Simulation summary

Calculations on the gas-phase dissociative ionization e⁻ + ZrCl2(OMe) → ZrCl(OMe)⁺ + Cl + 2 e⁻ with ωB97M-V//ωB97X-D3(BJ) (remark: not checked against measurements) yield a thermochemical onset at 0 K of 11.82 eV.
With r²SCAN-D4//ωB97X-D3(BJ), we obtain for F-atom loss on electron ionization of gaseous GaF2(NH2) (products: GaF(NH2)⁺ + F + 2 e⁻) (remark: not checked against measurements) a thermochemical onset at 0 K of 13.30 eV.